Calculated properties

Q: What does r²SCAN with HSE06 band edges give for N on P's site in zinc-blende GaP (F-43m) (remark: a further charge may be stable)?
A: The single stable charge state of the dopant is 0.00 e.

Task: estimate the r²SCAN+rVV10+SOC result for C substitutional at the Te site of freestanding single-layer 2H-WTe2 (remark: such values missed their lab check).
Answer: ε(1−/0) − Ev 0.62 eV, Ec − ε(1−/0) 0.24 eV, position of the 0/-1 defect transition level relative to E_vac -3.97 eV, ε(2−/1−) − Ev 1.33 eV, Ec − ε(2−/1−) -0.47 eV and position of the -1/-2 defect transition level relative to E_vac -3.26 eV

Q: What does RPBE on rescaled r²SCAN geometries give for interstitial N paired with Zr substituting for Cu in copper (Fm-3m) (108 atoms in the defect-free supercell) (remark: not checked against measurements; only an order of magnitude, with no vibrational entropy)?
A: The log₁₀ K_pair at 100 °C (dilute-limit equilibrium ratio of pair concentration to the product of isolated-solute concentrations, all per host atom) is 16.7 and the log₁₀ K_pair at 400 °C (dilute-limit equilibrium ratio of pair concentration to the product of isolated-solute concentrations, all per host atom) is 9.6.

Task: estimate the HSE06 on r²SCAN+rVV10 geometries result for 2H-MoS2:V (P63/mmc, 12.5% Mo-site substitution, [V] = 2.3×10²¹ cm⁻³) (bulk layered compound, periodic impurities in the neutral charge state, lattice vectors from r2SCAN+rVV10 before doping, SOC off) (remark: this method missed its lab check).
Answer: rigid-band m*_opt of the dopant-free host at matched hole concentration 0.880 m₀ and ħω_p (unscreened, undoped host in the RBA, equal hole density) 1.90 eV

Q: What does transition-state theory on ωB97M-V//r²SCAN+rVV10 give for the reaction O-H* + Ru(cymene)(chd) → O-Ru(chd)(cymene·H)* (Ru(cymene)(chd) = (1,3-cyclohexadiene)(p-cymene)ruthenium) on OH-terminated amorphous Al2O3 (7.2 OH nm⁻²) (1.11 nm² surface unit cell, gas-phase pressure of 10 Pa) (remark: r2SCAN+rVV10 missed its lab check on sticking probabilities; a lower path may exist; an approximate top, which may be no true saddle; crowded by its periodic images; includes a surface proton's move; one patch of a glass that a learned potential made; the slab has a lower form)?
A: The lg(k/s⁻¹) for the reaction starting from the adsorbed state, 250 °C is -9.8.

Q: What does ωB97M-V/SMD//B3LYP-D4 give for the aqueous cleavage of the Si-Ge bond of Si(OSiH3)3-GeH3 (a cluster model of SiGe under its native oxide) by OH⁻ (3 further explicit waters, etchant at 1 mol/L, associative path) (remark: this method missed its lab check)?
A: The G(reactant complex) − G(separated reactants) at 25 °C is 35.8 kJ/mol, the G(TS1) − G(separated reactants) for Si–O formation at 25 °C is 43.9 kJ/mol, the G_rel of the 1st intermediate (adduct, T = 25 °C, referenced to separated reactants) is -0.9 kJ/mol, the relative free energy of TS2 at 25 °C (Si-Ge cleavage, separated reactants taken as zero) is 7.3 kJ/mol, the free energy of intermediate 2, with the bond cleaved and a new group on the centre, relative to the isolated reactants at 25 °C is -42.9 kJ/mol and the ΔG‡ for H transfer via TS3 measured from the separated reactants at 25 °C is -29.5 kJ/mol.

Task: estimate the HSE06//r²SCAN+rVV10 result for the initially clean, siloxane-terminated α-quartz SiO2(0001) surface after adsorption of 0.7 HF molecules per nm² (1.44 nm² slab cell) (remark: a rebuilt layer, which a real surface needn't reach).
Answer: VBM of the upper half of the slab vs. vacuum -9.51 eV and lowest unoccupied state in the upper half of the slab, referenced to the vacuum level -1.41 eV

Q: What does scalar-relativistic r²SCAN give for a neutral Rb atom interacting with a neutral Cd atom in vacuum (lowest-lying electronic state obtained)?
A: The excitation energy from the lowest to the next electron configuration found at 3.25 Å is 0.56 eV and the excitation energy from the lowest to the next electron configuration found at 3.5 Å is 0.71 eV.